PBE run on HfZrO₄ (hafnium zirconate) (space group Pban), biaxially strained by -1% in the (100) plane finished: total energy per atom referenced to zero strain = 2.977 meV/atom, average in-plane stress (σxx + σyy)/2 (tensile > 0) = -4.004 GPa
PET-MAD-S 1.6 (machine-learned potential) run on HfSnO4 (space group Pmma), -1.5% biaxial strain in the (100) plane finished: total energy per atom referenced to zero strain = 6.563 meV/atom, average in-plane stress (σxx + σyy)/2 (tensile > 0) = -3.522 GPa
PBE run on MgZnO₂ (space group Cmmm), biaxially strained by -1.6% in the (001) plane finished: total energy per atom referenced to zero strain = 2.631 meV/atom, average in-plane stress (σxx + σyy)/2 (tensile > 0) = -2.015 GPa
PET-OMat-S (machine-learned potential) run on TaNb2N3 (space group P21/m), +2% uniaxial strain along [001], other dimensions held finished: total energy per atom referenced to zero strain = 5.222 meV/atom, axial stress under uniaxial loading (tensile positive) = 7.370 GPa
GFN1-xTB (tight binding) run on β-gallium sesquioxide, biaxially strained by +1% in the (100) plane finished: total energy per atom referenced to zero strain = 0.843 meV/atom, average in-plane stress (σxx + σyy)/2 (tensile > 0) = 1.213 GPa
MACE-MPA-0 (machine-learned potential) run on Mg₃CdZn₂O₆ (space group Cm), +1.5% uniaxial strain parallel to [010] finished: total energy per atom referenced to zero strain = 0.937 meV/atom, axial stress under uniaxial loading (tensile positive) = 1.529 GPa
PET-MAD-S 1.6 (machine-learned potential) run on Ge₂BiSb₃Te₈ (space group R3m), biaxially strained by -1% in the (0001) plane finished: total energy per atom referenced to zero strain = 0.855 meV/atom, average in-plane stress (σxx + σyy)/2 (tensile > 0) = -0.459 GPa
LDA run on Pb₃Se₂Te (space group C2/m), biaxially strained by +2% in the (001) plane finished: total energy per atom referenced to zero strain = 6.216 meV/atom, average in-plane stress (σxx + σyy)/2 (tensile > 0) = 1.650 GPa